Crystal  System  Method  Remark  Result
(CH₃)₃CNH₂(ads) → (CH₃)₃CNH(ads) + H(ads) on Mo(110) at a PF₃ precoverage of 3.6 nm⁻²  surface cell area 1.12 nm²  rev-vdW-DF2  this method missed its lab check on clean surfaces' barriers; any barrier to entering the layer is left out  TS energy vs. gas-phase reactant -0.85 eV
reaction Ru(EtCp)2* → Ru(cyclo[C(CH2CH3)CCHCHCH])(EtCp)* + H* on Ru(10-15) precovered with 5.9 NH per nm²  surface cell area 1.69 nm²  optB88-vdW//rev-vdW-DF2  the same calculation in rev-vdW-DF2 missed its lab check on clean surfaces' barriers; the layer rearranges into a higher form than its reference, and a lower one may exist; the search may have missed a lower arrangement of the layer; the barrier may be too low, as DFT didn't follow the whole path  TS energy vs. gas-phase reactant -0.91 eV; ETS(covered) − ETS(clean), both relative to the gas phase 1.50 eV
the reaction Ir(CH2CHCH2)(CO)3* → Ir(CH2CHCH2)(CO)2* + CO* on Ir(111) precovered with 7.4 O per nm²  1.61 nm² cell  r2SCAN+rVV10//rev-vdW-DF2  the same calculation in rev-vdW-DF2 missed its lab check on clean surfaces' barriers  TS energy vs. gas-phase reactant -3.15 eV